Simulation summary

LDA run on monolayer Al2Se2Te in the α-In2Se3 structure with atomic sequence Se–Al–Te–Al–Se from bottom to top, coherent polarization reversal at fixed lattice (remark: not checked against measurements; the gap closes away from the polar form, so it's sensitive to the k-mesh) finished: switching barrier = 29.00 meV per 5-atom cell
r2SCAN+rVV10 run on single-layer Al2O3 with an α-In2Se3-type structure, coherent polarization reversal at fixed lattice (remark: not checked against measurements) finished: switching barrier = 96.14 meV per 5-atom cell